Simulation summary

With rSCAN, we obtain for ScAl3O6 [R3, #146] (remark: doubtful: it includes the strain energy of another functional's geometry) a formation energy of -3.5 eV per atom. With r2SCAN meta-GGA, we obtain for Hf3VWC5 [R3m, #160] a formation energy of -0.8 eV per atom. With DFT (PBE), we obtain for Zr3GeO8 [C2/m, #12] a formation energy of -2.9 eV per atom. With PET-MAD-S 1.6 (machine-learned potential), we obtain for Ge4S7Se [R3m, #160] a formation energy of -0.3 eV per atom.